crystal & case & functional & remark & IR band intensity per simulation cell (electric field along the surface normal) [km/mol] \\
\hline
α-cristobalite SiO$_2$(101) surface with 4.9 single silanol groups per nm² & band of the bend of OH bonded to Si (mixed with the symmetric Si-O stretch of OH bonded to Si; the 6th highest in wavenumber of 6 such; one mode per cell) at the reacting site before the step Si-O-H* + HfCl4 → Si-O-HfCl3* + HCl (earlier: SiCl4 binds at O-H and loses Cl as HCl, then H2O replaces the grafted group's Cl with OH, releasing HCl (three times)), simulation cell of 1.6 nm² & r²SCAN+rVV10 & not checked against measurements & 58 \\